Calculated properties

DFT-HSE06 run on water interstitial (H2O or 2 OH) in a-InGaZnO4 (low density, 5.53 g cm⁻³), at a site beside a void where it rests at charge 0 as two hydroxyls, with O bonded to Zn at 1.92 Å, In at 2.13 Å, and O bonded to Zn at 1.89 Å, Zn at 1.93 Å, Fermi level at the conduction band minimum, against water vapour (remark: a learned potential made the glass; not checked against measurements, and a related check on crystals missed; without dispersion; one site in one model) finished: defect formation energy E^f[X^q] for q = 0 = -0.82 eV
B2GP-PLYP-D3(BJ)//ωB97X-D3(BJ) run on the gas-phase dissociative electron attachment e⁻ + ZnMe(dmae) → Zn(dmae)⁻ (rearranged) + CH3, dmae: 2-dimethylaminoethoxo (remark: not checked against measurements) finished: thermodynamic threshold (T = 0 K) = 1.95 eV
DD-PBE0 on r2SCAN geometries run on extra Al atom in hydrogenated amorphous silicon carbide (SiC:H) with 42% H, in the 0 charge state, mean over the most stable site of each cell (remark: not checked against measurements; the glass is a bond-switching model) finished: solution energy with a gas-phase Al atom as reference = -1.98 eV
scalar-relativistic Hartree-Fock run on isolated system of one neutral chlorine atom and one neutral scandium atom, lowest-energy electronic solution found, classical scattering integral over the repulsive part of the pair potential, energy as ECM (remark: not checked against measurements) finished: MTCS at 100 eV = 3.51 Å², MTCS at 300 eV = 2.00 Å², MTCS at 1000 eV = 0.915 Å², MTCS at 3000 eV = 0.400 Å²
PBEsol on HSE06 geometries run on all-amorphous Al2O3-on-InGaZn4O7 stack, N on O's site with added H (charge 0; 1.7 Å into the amorphous InGaZn4O7 from the interface; nearest its centre are H at 0.5 Å, N at 0.5 Å and Zn at 2.0 Å) in a stack (remark: atoms' shifts narrowly missed their lab check; one small model of the interface; a lower structure may be missing) finished: defect-induced ΔEB(Zn 2p) (initial state, one atom 2.0 Å from the defect center, lower of 2 distinct values there) = 0.09 eV, initial-state ΔBE(Zn 2p) due to the defect (single atom, higher ΔBE of 2 site types 2.0 Å from defect center) = 0.35 eV, defect-induced initial-state Zn 2p core-level shift for one atom 2.2 Å from the defect center = -0.01 eV, defect-induced initial-state Zn 2p core-level shift for one atom 2.4 Å from the defect center = 0.14 eV, defect-induced initial-state O 1s core-level shift for one atom 2.5 Å from the defect center = 0.04 eV, defect-induced initial-state O 1s core-level shift for one atom 2.9 Å from the defect center = -0.11 eV
DFT-PBEsol run on a (111) superlattice of perovskite SrTiO3 and LaScO3, 1 and 1 cation planes in turn, stress-free, space group Pc, pseudocubic axes a ≤ b ≤ c (remark: the same calculation in r2SCAN+rVV10 missed its lab check; the cell is polar, so this may be a frozen ferroelectric's response; omits the quantum motion that keeps real SrTiO3 non-polar) finished: soft phonon frequency for polarization along a = 132 cm⁻¹, frequency of the soft mode polarized along b = 161 cm⁻¹, soft TO mode frequency for E ∥ c = 161 cm⁻¹, soft-mode fraction of the ionic dielectric constant along a = 0.15, soft-mode fraction of the ionic dielectric constant along b = 0.10, soft-mode fraction of the ionic dielectric constant along c = 0.10
DFT-r2SCAN run on oxygen vacancy (V_O) close to the interface between amorphous Al2O3 and amorphous In3GaZn2O8, 5.4 Å deep in the a-In3GaZn2O8 layer measured from interface 1, bonded to 3 In and 1 Zn (remark: one site in one model; one charge is only metastable; the glass itself may hold the carrier; a nearby site is lower; a lower state of another sort isn't counted; not converged with the cell's size; a lower structure may be missing; the same calculation in HSE06 missed its lab check) finished: (+2/0) charge transition level above the a-In3GaZn2O8 VBM = 1.52 eV
HISS run on +2 charged peroxide defect (self-trapped holes) in amorphous indium gallium zinc oxide (In:Ga:Zn = 3:1:2), within a few Å of an O site at EV, initially d(O–Zn) = 1.96 Å and d(O–In) = 2.05, 2.07 Å (remark: a learned potential made the glass; not checked against measurements, and a related check on crystals missed; one site in one model) finished: (+2/0) defect level below the bottom of the conduction band = 1.86 eV, (+2/0) defect level above the top of the valence band = 1.19 eV